Simulation summary

Formula & Symmetry & Case & Method & Strain-induced change in total energy [meV per atom] & Mean biaxial stress (tension positive) [GPa] \\
\hline
L12 Pt3Sn & Pm-3m & -1% biaxial strain in the (001) plane & PET-MAD-S 1.6 (machine-learned potential) & 1.467 & -1.574 \\